amorphous InGaZnO<sub>4</sub> (a-InGaZnO<sub>4</sub>), H atom (neighbours Zn at 1.71 Å (which has 3 O), In at 1.91 Å (4 O); nearest O at 2.50 and 2.57 Å) at an O vacancy holding one H (charge 0; as H on metal; the missing O was bonded to 3 In and 1 Zn; nearest metals In at 2.1 Å, Zn at 2.3 Å, In at 2.5 Å, In at 2.8 Å and Ga at 3.0 Å) by LAK on r2SCAN geometries (remark: a learned potential made the glass; this form is never the stable one in HSE06) => net s spin on the atom (in its PAW sphere) 0.001 electrons